InGaAlSb2As in Cc / SCAN0 (remark: doubtful: it includes the strain energy of another functional's geometry) / energy of mixing ΔE_mix (reference states: InGaAlAs3 and InGaAlSb3, both in space group Cc): 9.372 meV/atom